- BiSbS3 [R3m], sheet, 2 layers: r2SCAN+D3(BJ) (remark: doubtful) ionisation energy 5.91 eV
- Fe2Co3Ni3 [Pmmm], Au substituting for Ni (site 3 of 3), 1 in 12: PBEsol DOS within ~0.4 eV of E_F 0.863 states/eV per atom, degree of spin polarisation around E_F -44.99 %, cell spin magnetic moment 47.11 μ_B, max. atomic spin moment m_s 2.665 μ_B
- BN [No. 42], sheet, 3 layers: non-SCC DFTB+LJ (tight binding) m_e* 0.52 mₑ
- ZrMo2N3 [Cmc21]: r2SCAN DOS within ~0.4 eV of E_F 0.288 states/eV per atom
- Rb2SbCl6 (111) surface [No. 225], 17.5 Å film: PBEsol E_vac − E_F 5.23 eV
- RbC8 [P6/mmm], (10-10) surface, 17.2 Å film: PBE E_vac − E_F 2.85 eV
- ordered SnSi1.5Ge1.5C [No. 1], neutral point defect V_Si (site 3 of 3), 30-atom cell, from the pure elements: r2SCAN (remark: doubtful: it includes the strain energy of another functional's geometry) formation energy E_f -0.15 eV
- chalcopyrite AgInS2 [I-42d], (110) surface, 4.1 Å film: PBEsol ⟨d_NN⟩ 2.411 Å, film thickness t from the outermost nuclear positions 2.979 Å, closest atom–atom distance 2.398 Å